When the elementary step SiHCl3* + * → SiCl3* + H* on Mo(321) is calculated with rev-vdW-DF2 (remark: not checked against measurements), the reaction energy relative to isolated adsorbed species, without coadsorbate interactions is -1.24 eV.
When the etch step (*Si)SiF3 + HCl(g) → *SiH + SiClF3(g) (HCl breaking the last Si-Si back bond; once the site has reacted with 2 F2) on F-terminated Si(100)-(2×1) (one F per dimer atom) (1.18 nm² slab model) is calculated with rev-vdW-DF2//r2SCAN+rVV10 (remark: not checked against measurements), the pre-reaction adsorption energy (negative = favorable) is -0.13 eV.
When migration of the N interstitial in NiSi [#62] (fastest direction: [100]) is calculated with r2SCAN + harmonic transition-state theory (remark: not checked against measurements; one hop wasn't confirmed by a DFT saddle, so a barrier may be higher; reaching this path from the most stable site may cost more), the common logarithm of the diffusion constant in m² s⁻¹ at 100 °C is -18.5, the common logarithm of the diffusion constant in m² s⁻¹ at 400 °C is -13.2, the common logarithm of the diffusion constant in m² s⁻¹ at 800 °C is -10.8, the effective activation energy of diffusivity, −kB d(ln D)/d(1/T), at 400 °C is 0.87 eV and the base-10 logarithm of the Arrhenius prefactor for diffusion in m²/s at 400 °C is -6.8.
When missing O atom near the interface of amorphous Al2O3 with amorphous InGa3Zn2O8 (1.2 Å into the amorphous Al2O3 from interface 1, total charge 0, reaction: the O vacancy + H2 → 2 H on its cations) is calculated with r²SCAN (remark: one path at one site in one model; not checked against measurements), the energy change from the isolated neutral site and gaseous H2 to the initial state is 0.67 eV and the apparent reaction barrier measured from the isolated neutral site and gaseous H2 is 1.21 eV.
When the reaction Ni(Cp)* → Ni(cyclo[CCHCHCHCH])* + H* on Ni-terminated δ-Ni2Si(100) (axes b < a < c) is calculated with harmonic transition-state theory on r2SCAN+rVV10//rev-vdW-DF2 (remark: the same calculation in rev-vdW-DF2 missed its lab check on barriers), the log10 of the forward rate constant in s⁻¹ at 200 °C is 6.5, the log10 of the forward rate constant in s⁻¹ at 300 °C is 7.6, the log10 of the forward rate constant in s⁻¹ at 400 °C is 8.4 and the base-10 logarithm of the per-site reverse rate constant in s⁻¹ at 300 °C and unit coverages is 11.2.
We ran HSE06 on oxygen-deficient, strontium-doped HfO2 in the polar Pca21 structure (compensating vacancies on 3.12% of O sites, dopants on 6.25% of cation sites and filling adjacent cation layers one by one along the c axis) (Hf30Sr2O62 periodic cell, no epitaxial constraint, relaxed lattice) (remark: not checked against measurements) and found that its average ion-clamped dielectric constant ε∞ is 4.31.
When the isolated neutral Sb–Ir diatomic system (spin-polarized (unrestricted), lowest state found) is calculated with scalar-relativistic r2SCAN, the ⟨S²⟩ at 0.9 Å is 2.01, the ⟨S²⟩ at 1 Å is 2.01, the ⟨S²⟩ at 1.1 Å is 2.01, the ⟨S²⟩ at 1.2 Å is 2.02, the ⟨S²⟩ at 1.3 Å is 2.01 and the ⟨S²⟩ at 1.4 Å is 0.00.
We ran CCSD(T)//PBE0-D3(BJ) on the gas-phase reaction InH2(iBu) → InH3 + Me2C=CH2 (remark: not checked against measurements) and found that its Δ‡H at 298 K (one step) is 127.1 kJ mol⁻¹.